Relaxed structures from a DFT study of a neutral Te atom on Si's site in H-covered Si(001)-2×1, strained by −1.5% in its plane

They can include metastable forms and reference structures, such as a clean host or a free molecule. Learned potentials proposed many of the starting structures, and made any amorphous part.

A slab (H48Si223Te), relaxed in r2SCAN+rVV10 with the first 64 atoms held:
272
Lattice="15.1441 0 0 0 15.1441 0 0 0 32.5" pbc="T T F"
H 1.122 1.893 6
H 2.664 1.893 6
H 4.908 1.893 6
H 6.45 1.893 6
H 8.694 1.893 6
H 10.236 1.893 6
H 12.48 1.893 6
H 14.022 1.893 6
H 1.122 5.679 6
H 2.664 5.679 6
H 4.908 5.679 6
H 6.45 5.679 6
H 8.694 5.679 6
H 10.236 5.679 6
H 12.48 5.679 6
H 14.022 5.679 6
H 1.122 9.465 6
H 2.664 9.465 6
H 4.908 9.465 6
H 6.45 9.465 6
H 8.694 9.465 6
H 10.236 9.465 6
H 12.48 9.465 6
H 14.022 9.465 6
H 1.122 13.251 6
H 2.664 13.251 6
H 4.908 13.251 6
H 6.45 13.251 6
H 8.694 13.251 6
H 10.236 13.251 6
H 12.48 13.251 6
H 14.022 13.251 6
Si 0 1.893 6.98
Si 3.786 1.893 6.98
Si 7.572 1.893 6.98
Si 11.358 1.893 6.98
Si 0 5.679 6.98
Si 3.786 5.679 6.98
Si 7.572 5.679 6.98
Si 11.358 5.679 6.98
Si 0 9.465 6.98
Si 3.786 9.465 6.98
Si 7.572 9.465 6.98
Si 11.358 9.465 6.98
Si 0 13.251 6.98
Si 3.786 13.251 6.98
Si 7.572 13.251 6.98
Si 11.358 13.251 6.98
Si 0 0 8.354
Si 3.786 0 8.354
Si 7.572 0 8.354
Si 11.358 0 8.354
Si 0 3.786 8.354
Si 3.786 3.786 8.354
Si 7.572 3.786 8.354
Si 11.358 3.786 8.354
Si 0 7.572 8.354
Si 3.786 7.572 8.354
Si 7.572 7.572 8.354
Si 11.358 7.572 8.354
Si 0 11.358 8.354
Si 3.786 11.358 8.354
Si 7.572 11.358 8.354
Si 11.358 11.358 8.354
Si 1.893 0.002 9.721
Si 5.679 0 9.729
Si 9.465 0 9.723
Si 13.251 0.001 9.729
Si 1.893 3.786 9.723
Si 5.679 3.786 9.729
Si 9.465 3.786 9.723
Si 13.251 3.786 9.729
Si 1.893 7.572 9.723
Si 5.679 7.572 9.729
Si 9.465 7.572 9.723
Si 13.251 7.572 9.729
Si 1.893 11.357 9.721
Si 5.679 11.358 9.729
Si 9.465 11.358 9.723
Si 13.251 11.358 9.729
Si 1.893 1.893 11.094
Si 5.679 1.893 11.106
Si 9.465 1.893 11.095
Si 13.252 1.893 11.106
Si 1.893 5.679 11.092
Si 5.678 5.679 11.105
Si 9.465 5.679 11.095
Si 13.252 5.679 11.105
Si 1.893 9.465 11.094
Si 5.678 9.465 11.106
Si 9.465 9.465 11.095
Si 13.251 9.465 11.106
Si 1.893 13.251 11.086
Si 5.679 13.25 11.105
Si 9.465 13.251 11.094
Si 13.251 13.252 11.105
Si 0.008 1.893 12.474
Si 3.779 1.892 12.475
Si 7.579 1.893 12.475
Si 11.352 1.892 12.475
Si 0.008 5.679 12.474
Si 3.778 5.679 12.474
Si 7.577 5.68 12.474
Si 11.353 5.678 12.474
Si 0.007 9.466 12.475
Si 3.778 9.465 12.474
Si 7.578 9.466 12.475
Si 11.352 9.465 12.475
Si 0.01 13.251 12.467
Si 3.776 13.251 12.467
Si 7.579 13.251 12.474
Si 11.351 13.251 12.474
Si 7.584 -0.001 13.849
Si 11.348 -0.001 13.849
Si 0.013 3.786 13.849
Si 3.774 3.786 13.849
Si 7.582 3.788 13.848
Si 11.349 3.786 13.849
Si 0.012 7.572 13.849
Si 3.774 7.572 13.849
Si 7.581 7.572 13.849
Si 11.348 7.57 13.848
Si 0.014 11.362 13.845
Si 3.771 11.362 13.844
Si 7.583 11.359 13.849
Si 11.347 11.359 13.849
Si 0.015 15.141 13.844
Si 3.772 15.14 13.845
Si 1.893 0 15.244
Si 9.465 0 15.247
Si 1.894 3.787 15.247
Si 5.677 3.786 15.199
Si 9.465 3.785 15.242
Si 13.253 3.784 15.2
Si 1.892 7.571 15.247
Si 5.677 7.574 15.2
Si 9.465 7.573 15.242
Si 13.253 7.572 15.199
Si 1.893 11.358 15.244
Si 5.674 11.365 15.194
Si 9.465 11.358 15.246
Si 13.255 11.363 15.195
Si 5.675 15.139 15.195
Si 13.256 15.137 15.194
Si 1.894 1.893 16.629
Si 5.671 1.887 16.556
Si 9.465 1.896 16.63
Si 13.26 1.884 16.557
Si 1.893 5.679 16.631
Si 5.674 5.681 16.565
Si 9.465 5.679 16.626
Si 13.256 5.677 16.565
Si 1.892 9.465 16.629
Si 5.67 9.474 16.556
Si 9.465 9.462 16.63
Si 13.26 9.471 16.556
Si 1.893 13.251 16.625
Si 5.677 13.252 16.569
Si 9.465 13.251 16.633
Si 13.253 13.25 16.569
Si 3.819 1.895 17.974
Si 7.533 1.879 17.965
Si 11.399 1.88 17.963
Si 15.113 1.89 17.974
Si 3.82 5.681 17.979
Si 7.537 5.678 17.969
Si 11.393 5.68 17.969
Si 15.111 5.677 17.979
Si 3.817 9.468 17.974
Si 7.531 9.478 17.963
Si 11.397 9.479 17.965
Si 15.111 9.463 17.974
Si 15.114 13.249 17.972
Si 3.817 13.253 17.972
Si 7.538 13.251 17.977
Si 11.392 13.251 17.977
Si 3.832 0.001 19.349
Si 7.484 3.778 19.325
Si 11.453 3.78 19.322
Si 7.477 7.578 19.322
Si 11.447 7.58 19.325
Si 3.832 11.361 19.348
Si 15.099 11.357 19.349
Si 15.098 15.141 19.348
Si 11.408 0 19.355
Si 3.836 3.788 19.354
Si 15.097 3.783 19.352
Si 3.833 7.575 19.352
Si 15.094 7.57 19.354
Si 7.522 11.357 19.355
Si 11.406 11.359 19.356
Si 7.524 15.143 19.356
Si 9.47 3.542 20.464
Si 9.46 7.817 20.463
Si 1.892 0 20.631
Si 1.894 3.782 20.631
Si 1.892 7.575 20.631
Si 1.894 11.358 20.631
Si 9.464 11.374 20.633
Si 9.467 15.128 20.633
Si 5.676 3.787 20.83
Si 13.256 3.787 20.828
Si 5.674 7.57 20.828
Si 13.254 7.571 20.83
Si 5.674 11.364 20.815
Si 13.254 11.362 20.816
Si 5.676 15.14 20.816
Si 13.256 15.138 20.815
Si 9.469 1.844 22.005
Si 1.893 1.891 21.973
Si 1.893 5.679 21.965
Te 9.465 5.679 22.022
Si 1.893 9.467 21.973
Si 9.461 9.514 22.005
Si 1.893 13.251 21.973
Si 9.465 13.251 21.987
Si 5.674 1.887 22.227
Si 13.258 1.887 22.225
Si 5.671 5.68 22.245
Si 13.259 5.677 22.245
Si 5.672 9.471 22.225
Si 13.256 9.47 22.227
Si 5.675 13.251 22.229
Si 13.255 13.25 22.229
Si 0.106 1.892 23.483
Si 3.68 1.89 23.483
Si 7.669 1.884 23.488
Si 11.268 1.879 23.491
Si 0.113 5.68 23.487
Si 3.673 5.678 23.487
Si 0.106 9.468 23.483
Si 3.68 9.466 23.483
Si 7.662 9.478 23.491
Si 11.262 9.473 23.488
Si 11.262 13.247 23.486
Si 0.105 13.252 23.483
Si 3.681 13.25 23.483
Si 7.668 13.255 23.486
Si 7.47 5.682 23.782
Si 11.46 5.675 23.781
Si 0.693 -0.001 24.727
Si 0.692 3.784 24.728
Si 3.092 3.781 24.728
Si 0.694 7.577 24.728
Si 3.094 7.574 24.728
Si 0.694 11.36 24.727
Si 3.093 11.358 24.727
Si 8.263 11.367 24.733
Si 10.66 11.361 24.731
Si 3.092 15.142 24.727
Si 8.27 15.14 24.731
Si 10.667 15.134 24.733
Si 8.273 3.72 24.794
Si 10.665 3.714 24.797
Si 8.265 7.643 24.797
Si 10.657 7.637 24.794
H 0.131 0.003 26.11
H 3.653 0 26.111
H 7.709 0.013 26.115
H 11.226 0 26.117
H 0.13 3.789 26.111
H 3.654 3.784 26.111
H 0.132 7.574 26.111
H 3.656 7.569 26.111
H 11.221 11.344 26.115
H 0.133 11.358 26.111
H 3.655 11.355 26.11
H 7.704 11.357 26.117
H 7.743 3.644 26.188
H 11.195 3.638 26.191
H 7.736 7.72 26.191
H 11.187 7.713 26.187

A slab (H48Si223Te), relaxed in r2SCAN+rVV10 with the first 64 atoms held:
272
Lattice="15.1441 0 0 0 15.1441 0 0 0 32.5" pbc="T T F"
H 1.122 1.893 6
H 2.664 1.893 6
H 4.908 1.893 6
H 6.45 1.893 6
H 8.694 1.893 6
H 10.236 1.893 6
H 12.48 1.893 6
H 14.022 1.893 6
H 1.122 5.679 6
H 2.664 5.679 6
H 4.908 5.679 6
H 6.45 5.679 6
H 8.694 5.679 6
H 10.236 5.679 6
H 12.48 5.679 6
H 14.022 5.679 6
H 1.122 9.465 6
H 2.664 9.465 6
H 4.908 9.465 6
H 6.45 9.465 6
H 8.694 9.465 6
H 10.236 9.465 6
H 12.48 9.465 6
H 14.022 9.465 6
H 1.122 13.251 6
H 2.664 13.251 6
H 4.908 13.251 6
H 6.45 13.251 6
H 8.694 13.251 6
H 10.236 13.251 6
H 12.48 13.251 6
H 14.022 13.251 6
Si 0 1.893 6.98
Si 3.786 1.893 6.98
Si 7.572 1.893 6.98
Si 11.358 1.893 6.98
Si 0 5.679 6.98
Si 3.786 5.679 6.98
Si 7.572 5.679 6.98
Si 11.358 5.679 6.98
Si 0 9.465 6.98
Si 3.786 9.465 6.98
Si 7.572 9.465 6.98
Si 11.358 9.465 6.98
Si 0 13.251 6.98
Si 3.786 13.251 6.98
Si 7.572 13.251 6.98
Si 11.358 13.251 6.98
Si 0 0 8.354
Si 3.786 0 8.354
Si 7.572 0 8.354
Si 11.358 0 8.354
Si 0 3.786 8.354
Si 3.786 3.786 8.354
Si 7.572 3.786 8.354
Si 11.358 3.786 8.354
Si 0 7.572 8.354
Si 3.786 7.572 8.354
Si 7.572 7.572 8.354
Si 11.358 7.572 8.354
Si 0 11.358 8.354
Si 3.786 11.358 8.354
Si 7.572 11.358 8.354
Si 11.358 11.358 8.354
Si 1.894 0.001 9.722
Si 5.679 0 9.729
Si 9.465 0 9.723
Si 13.252 0 9.73
Si 1.893 3.786 9.723
Si 5.679 3.786 9.729
Si 9.465 3.786 9.723
Si 13.251 3.786 9.73
Si 1.893 7.572 9.723
Si 5.679 7.572 9.729
Si 9.465 7.572 9.723
Si 13.251 7.572 9.73
Si 1.894 11.357 9.722
Si 5.679 11.358 9.729
Si 9.465 11.358 9.723
Si 13.252 11.358 9.73
Si 1.894 1.893 11.093
Si 5.678 1.893 11.106
Si 9.464 1.893 11.094
Si 13.252 1.893 11.106
Si 1.894 5.679 11.092
Si 5.678 5.679 11.105
Si 9.464 5.679 11.093
Si 13.252 5.679 11.106
Si 1.894 9.465 11.093
Si 5.678 9.465 11.106
Si 9.464 9.465 11.094
Si 13.252 9.465 11.106
Si 1.895 13.251 11.089
Si 5.678 13.251 11.106
Si 9.463 13.251 11.093
Si 13.254 13.251 11.107
Si 0.009 1.892 12.474
Si 3.779 1.893 12.476
Si 7.577 1.892 12.474
Si 11.35 1.892 12.473
Si 0.009 5.679 12.473
Si 3.778 5.679 12.475
Si 7.577 5.679 12.473
Si 11.35 5.679 12.472
Si 0.009 9.466 12.474
Si 3.779 9.465 12.475
Si 7.577 9.466 12.474
Si 11.35 9.467 12.473
Si 0.014 13.251 12.472
Si 3.777 13.251 12.473
Si 7.577 13.251 12.474
Si 11.35 13.251 12.47
Si 3.772 -0.001 13.848
Si 7.579 0 13.849
Si 0.017 3.785 13.847
Si 7.579 3.786 13.847
Si 11.346 3.786 13.845
Si 0.018 7.572 13.847
Si 3.774 7.571 13.85
Si 7.579 7.572 13.847
Si 11.346 7.573 13.845
Si 0.019 11.36 13.848
Si 3.772 11.359 13.848
Si 7.579 11.358 13.849
Si 11.345 11.361 13.846
Si 0.019 15.142 13.847
Si 11.345 15.142 13.846
Si 3.774 3.787 13.85
Si 5.677 3.787 15.204
Si 9.462 3.784 15.24
Si 13.254 3.783 15.191
Si 5.677 7.571 15.204
Si 9.463 7.574 15.24
Si 13.254 7.575 15.191
Si 5.673 11.36 15.201
Si 9.462 11.361 15.243
Si 13.255 11.367 15.189
Si 5.673 15.142 15.201
Si 9.462 15.142 15.243
Si 13.255 15.135 15.189
Si 1.896 0.003 15.254
Si 1.895 3.787 15.252
Si 1.896 7.572 15.252
Si 1.897 11.355 15.254
Si 13.262 1.883 16.547
Si 13.262 9.475 16.547
Si 1.901 1.898 16.642
Si 5.665 1.891 16.566
Si 9.459 1.891 16.624
Si 1.901 5.679 16.637
Si 5.673 5.679 16.572
Si 9.458 5.679 16.62
Si 13.264 5.679 16.551
Si 1.901 9.46 16.642
Si 5.665 9.467 16.566
Si 9.459 9.467 16.624
Si 1.893 13.251 16.634
Si 5.672 13.251 16.57
Si 9.457 13.251 16.631
Si 13.25 13.251 16.567
Si 11.399 1.872 17.943
Si 11.396 5.679 17.941
Si 11.4 9.485 17.944
Si 3.823 1.909 17.999
Si 7.528 1.882 17.963
Si 15.108 1.889 17.969
Si 3.822 5.679 17.992
Si 7.539 5.679 17.974
Si 15.113 5.679 17.971
Si 3.824 9.449 17.999
Si 7.528 9.477 17.963
Si 15.109 9.469 17.969
Si 3.816 13.251 17.981
Si 7.531 13.251 17.977
Si 11.385 13.251 17.969
Si 15.109 13.251 17.974
Si 11.399 -0.001 19.346
Si 15.092 0 19.348
Si 7.482 3.775 19.337
Si 11.46 3.776 19.295
Si 15.105 3.783 19.341
Si 7.482 7.583 19.337
Si 11.459 7.582 19.296
Si 15.105 7.575 19.341
Si 11.399 11.359 19.345
Si 15.093 11.358 19.349
Si 3.83 0.003 19.355
Si 7.509 0 19.354
Si 3.859 3.803 19.389
Si 3.858 7.555 19.389
Si 3.83 11.356 19.355
Si 7.509 11.358 19.354
Si 9.492 3.643 20.484
Si 9.491 7.714 20.485
Si 1.887 0.003 20.631
Si 1.89 3.79 20.634
Si 1.89 7.568 20.634
Si 1.888 11.355 20.632
Si 9.455 11.361 20.624
Si 9.455 15.141 20.624
Si 5.669 0.008 20.829
Si 13.258 3.775 20.811
Si 13.258 7.584 20.811
Si 5.669 11.351 20.829
Si 13.243 11.361 20.811
Si 13.243 15.142 20.81
Si 5.698 3.832 20.888
Si 5.697 7.527 20.888
Si 1.885 1.896 21.973
Si 9.447 1.881 21.983
Si 1.838 5.68 21.974
Te 9.208 5.678 21.994
Si 1.886 9.462 21.973
Si 9.447 9.477 21.984
Si 1.886 13.251 21.967
Si 9.455 13.251 21.969
Si 5.668 1.901 22.239
Si 13.237 1.887 22.222
Si 13.22 5.679 22.201
Si 5.668 9.457 22.239
Si 13.237 9.471 22.222
Si 5.67 13.251 22.227
Si 13.241 13.251 22.221
Si 5.732 5.679 22.397
Si 0.088 1.891 23.47
Si 3.666 1.908 23.492
Si 7.66 1.95 23.493
Si 11.242 1.911 23.479
Si 0.053 5.679 23.485
Si 3.637 5.679 23.466
Si 11.271 5.679 23.533
Si 7.66 9.41 23.492
Si 11.242 9.449 23.479
Si 0.088 9.467 23.47
Si 3.666 9.45 23.493
Si 0.094 13.251 23.471
Si 3.671 13.251 23.479
Si 7.666 13.252 23.477
Si 11.245 13.251 23.475
Si 6.741 5.68 24.592
Si 0.679 0 24.715
Si 3.079 0.003 24.719
Si 8.251 0.023 24.699
Si 10.648 0.007 24.71
Si 0.657 3.781 24.719
Si 3.056 3.803 24.731
Si 10.585 3.784 24.724
Si 0.657 7.576 24.72
Si 3.057 7.555 24.731
Si 10.585 7.575 24.724
Si 8.25 11.337 24.699
Si 0.679 11.358 24.715
Si 3.079 11.355 24.719
Si 10.648 11.352 24.711
Si 8.17 3.793 24.876
Si 8.171 7.567 24.876
H 0.113 -0.001 26.096
H 7.698 0.024 26.085
H 11.209 0.013 26.093
H 0.079 3.771 26.095
H 3.595 3.8 26.121
H 11.228 3.836 26.072
H 11.228 7.523 26.072
H 0.079 7.587 26.096
H 3.596 7.557 26.121
H 7.697 11.335 26.085
H 11.209 11.345 26.093
H 0.113 11.36 26.096
H 3.631 11.363 26.106
H 3.631 15.139 26.106
H 7.955 3.299 26.274
H 7.955 8.061 26.273

A slab (H48Si223Te), relaxed in r2SCAN+rVV10 with the first 64 atoms held:
272
Lattice="15.1441 0 0 0 15.1441 0 0 0 32.5" pbc="T T F"
H 1.122 1.893 6
H 2.664 1.893 6
H 4.908 1.893 6
H 6.45 1.893 6
H 8.694 1.893 6
H 10.236 1.893 6
H 12.48 1.893 6
H 14.022 1.893 6
H 1.122 5.679 6
H 2.664 5.679 6
H 4.908 5.679 6
H 6.45 5.679 6
H 8.694 5.679 6
H 10.236 5.679 6
H 12.48 5.679 6
H 14.022 5.679 6
H 1.122 9.465 6
H 2.664 9.465 6
H 4.908 9.465 6
H 6.45 9.465 6
H 8.694 9.465 6
H 10.236 9.465 6
H 12.48 9.465 6
H 14.022 9.465 6
H 1.122 13.251 6
H 2.664 13.251 6
H 4.908 13.251 6
H 6.45 13.251 6
H 8.694 13.251 6
H 10.236 13.251 6
H 12.48 13.251 6
H 14.022 13.251 6
Si 0 1.893 6.98
Si 3.786 1.893 6.98
Si 7.572 1.893 6.98
Si 11.358 1.893 6.98
Si 0 5.679 6.98
Si 3.786 5.679 6.98
Si 7.572 5.679 6.98
Si 11.358 5.679 6.98
Si 0 9.465 6.98
Si 3.786 9.465 6.98
Si 7.572 9.465 6.98
Si 11.358 9.465 6.98
Si 0 13.251 6.98
Si 3.786 13.251 6.98
Si 7.572 13.251 6.98
Si 11.358 13.251 6.98
Si 0 0 8.354
Si 3.786 0 8.354
Si 7.572 0 8.354
Si 11.358 0 8.354
Si 0 3.786 8.354
Si 3.786 3.786 8.354
Si 7.572 3.786 8.354
Si 11.358 3.786 8.354
Si 0 7.572 8.354
Si 3.786 7.572 8.354
Si 7.572 7.572 8.354
Si 11.358 7.572 8.354
Si 0 11.358 8.354
Si 3.786 11.358 8.354
Si 7.572 11.358 8.354
Si 11.358 11.358 8.354
Si 1.893 0 9.722
Si 5.679 0 9.726
Si 9.466 0 9.722
Si 13.251 0 9.72
Si 1.893 3.785 9.724
Si 5.679 3.785 9.729
Si 9.465 3.785 9.724
Si 13.251 3.786 9.729
Si 1.893 7.572 9.724
Si 5.679 7.572 9.73
Si 9.465 7.572 9.724
Si 13.251 7.572 9.729
Si 1.893 11.359 9.724
Si 5.679 11.359 9.729
Si 9.465 11.358 9.724
Si 13.251 11.358 9.729
Si 1.892 1.892 11.096
Si 5.679 1.891 11.105
Si 9.466 1.891 11.096
Si 13.252 1.888 11.098
Si 1.892 5.679 11.096
Si 5.679 5.678 11.105
Si 9.466 5.678 11.096
Si 13.251 5.679 11.106
Si 1.892 9.466 11.096
Si 5.679 9.466 11.105
Si 9.466 9.465 11.096
Si 13.251 9.465 11.106
Si 1.892 13.253 11.095
Si 5.679 13.253 11.105
Si 9.466 13.252 11.095
Si 13.25 13.257 11.098
Si 0.001 1.887 12.471
Si 3.78 1.89 12.474
Si 7.579 1.889 12.474
Si 11.357 1.887 12.47
Si 0.005 5.679 12.476
Si 3.78 5.678 12.474
Si 7.578 5.677 12.474
Si 11.352 5.679 12.476
Si 0.006 9.465 12.476
Si 3.78 9.467 12.474
Si 7.578 9.466 12.474
Si 11.353 9.465 12.476
Si 0 13.258 12.469
Si 3.779 13.255 12.474
Si 7.578 13.254 12.474
Si 11.357 13.257 12.471
Si 0.003 3.778 13.84
Si 3.775 3.782 13.844
Si 7.585 3.781 13.845
Si 11.356 3.779 13.84
Si 3.775 7.572 13.846
Si 7.584 7.571 13.846
Si 0.001 11.366 13.839
Si 3.773 11.362 13.844
Si 7.583 11.362 13.844
Si 11.355 11.365 13.84
Si 0.011 0 13.853
Si 3.777 0 13.853
Si 7.582 -0.001 13.853
Si 11.347 0 13.853
Si 0.011 7.572 13.852
Si 11.347 7.572 13.852
Si 5.679 0 15.209
Si 13.251 0 15.207
Si 1.885 3.773 15.229
Si 5.68 3.777 15.196
Si 9.475 3.772 15.23
Si 13.252 3.785 15.205
Si 1.896 7.572 15.248
Si 5.679 7.572 15.198
Si 9.462 7.571 15.248
Si 13.251 7.571 15.209
Si 1.882 11.373 15.227
Si 5.678 11.367 15.196
Si 9.473 11.371 15.228
Si 13.251 11.357 15.205
Si 1.895 0 15.25
Si 9.463 0 15.251
Si 1.898 1.895 16.635
Si 5.68 1.894 16.579
Si 9.462 1.892 16.635
Si 13.252 1.894 16.574
Si 1.88 5.664 16.613
Si 5.68 5.671 16.557
Si 9.481 5.662 16.613
Si 13.253 5.678 16.578
Si 1.876 9.483 16.61
Si 5.679 9.472 16.556
Si 9.479 9.48 16.612
Si 13.25 9.464 16.578
Si 5.679 13.249 16.579
Si 9.461 13.249 16.634
Si 13.251 13.249 16.574
Si 1.897 13.251 16.634
Si 3.807 5.63 17.937
Si 7.553 5.627 17.935
Si 3.803 9.519 17.931
Si 7.552 9.513 17.936
Si 3.822 1.894 17.989
Si 7.539 1.89 17.988
Si 11.387 1.894 17.978
Si 15.117 1.895 17.977
Si 11.387 5.676 17.982
Si 15.118 5.679 17.983
Si 11.384 9.463 17.982
Si 15.116 9.466 17.982
Si 11.386 13.247 17.976
Si 15.116 13.248 17.977
Si 3.82 13.254 17.987
Si 7.538 13.25 17.988
Si 3.608 7.578 19.148
Si 7.747 7.57 19.155
Si 15.105 -0.001 19.347
Si 11.399 15.142 19.347
Si 3.839 0.002 19.368
Si 3.839 3.784 19.371
Si 7.522 3.782 19.369
Si 11.404 3.785 19.357
Si 15.101 3.787 19.356
Si 11.407 7.569 19.359
Si 15.095 7.572 19.359
Si 3.836 11.362 19.367
Si 7.522 11.36 19.37
Si 11.403 11.355 19.355
Si 15.099 11.357 19.356
Si 7.52 15.142 19.368
Si 1.894 0 20.64
Si 1.893 3.786 20.645
Si 9.466 3.784 20.646
Si 1.893 11.358 20.644
Si 9.467 11.356 20.644
Si 9.465 15.142 20.64
Si 1.871 7.573 20.667
Si 9.488 7.567 20.669
Si 13.253 3.784 20.819
Si 13.251 7.57 20.821
Si 5.678 11.375 20.847
Si 13.251 11.356 20.819
Si 5.68 15.143 20.848
Si 13.252 15.142 20.8
Si 5.681 3.765 20.852
Te 5.677 7.564 20.877
Si 1.893 1.892 21.985
Si 9.468 1.889 21.984
Si 1.903 5.671 22
Si 9.458 5.666 22.004
Si 1.902 9.473 22
Si 9.459 9.47 21.999
Si 9.466 13.249 21.984
Si 1.891 13.251 21.983
Si 13.253 1.882 22.211
Si 13.253 5.679 22.225
Si 13.252 9.462 22.224
Si 13.251 13.257 22.212
Si 5.682 1.89 22.27
Si 5.678 13.249 22.267
Si 5.682 5.426 22.508
Si 5.681 9.701 22.492
Si 0.09 1.885 23.475
Si 3.67 1.898 23.508
Si 7.693 1.895 23.509
Si 11.272 1.881 23.475
Si 0.095 5.676 23.492
Si 11.268 5.672 23.494
Si 0.094 9.467 23.492
Si 11.266 9.464 23.492
Si 3.668 13.245 23.506
Si 7.689 13.242 23.506
Si 0.089 13.257 23.475
Si 11.27 13.254 23.475
Si 7.729 5.649 23.586
Si 3.633 5.654 23.582
Si 3.634 9.486 23.578
Si 7.727 9.482 23.577
Si 0.675 -0.001 24.728
Si 3.073 -0.001 24.738
Si 0.63 3.77 24.745
Si 10.734 3.765 24.747
Si 0.632 11.373 24.744
Si 10.726 11.369 24.744
Si 8.287 15.139 24.738
Si 10.685 15.14 24.729
Si 8.342 3.747 24.794
Si 3.022 3.751 24.79
Si 0.656 7.572 24.75
Si 3.054 7.571 24.792
Si 8.307 7.568 24.793
Si 10.706 7.568 24.751
Si 3.025 11.389 24.787
Si 8.333 11.386 24.786
H 0.103 -0.001 26.107
H 0.023 3.769 26.109
H 11.341 3.759 26.11
H 0.064 7.573 26.122
H 11.298 7.57 26.122
H 0.029 11.378 26.11
H 11.329 11.371 26.11
H 3.627 15.14 26.125
H 7.733 15.141 26.125
H 11.257 15.139 26.107
H 3.578 3.743 26.175
H 7.785 3.738 26.178
H 3.605 7.573 26.179
H 7.758 7.573 26.181
H 3.583 11.397 26.172
H 7.776 11.394 26.171
